Computed values

ordered PbGe3.5Si0.5 (Cm); r2SCAN meta-GGA; E_f 0.14 eV per atom
SrHfCoAs2 (I-4m2); vdW-DF2; E_f -0.74 eV per atom
RhIn (P213); r²SCAN+rVV10 (remark: doubtful: it includes the strain energy of another functional's geometry); E_f -0.39 eV per atom
Pb3Ge2Se2Te3 (Imm2); DFT (PBEsol); E_f -0.28 eV per atom
SnHf2SiO8 (Immm); r2SCAN meta-GGA; E_f -3.05 eV per atom
Cd6ZrO8 (Fm-3m); r²SCAN+D3(BJ); E_f -1.70 eV per atom
Sr3Ca3SiS8 (R-3m); DFT (PBEsol); E_f -1.82 eV per atom
InSnO2 (R-3m); RPA@r²SCAN; E_f -1.42 eV per atom
Ga4TeS3H4 (P1); rVV10; E_f -0.40 eV per atom
LuAlBr4Cl2 (C2); optB88-vdW; E_f -1.96 eV per atom
VAu (Pmma); HSE06 hybrid DFT; E_f 0.06 eV per atom
Na2MgCl4 (Cmmm); DFT-LDA; E_f -2.25 eV per atom
CsMg4As3 (P4/mmm); vdW-DF3-opt1; E_f -0.73 eV per atom
ZnSi (Pnma); r2SCAN meta-GGA; E_f 0.32 eV per atom
Ba3Sc2ZrO9 (P-3m1); r2SCAN meta-GGA; E_f -3.23 eV per atom
strontium hexafluorotitanate (SrTiF6) (Fm-3m); PET-MAD-S 1.6 (machine-learned potential); E_f -3.94 eV per atom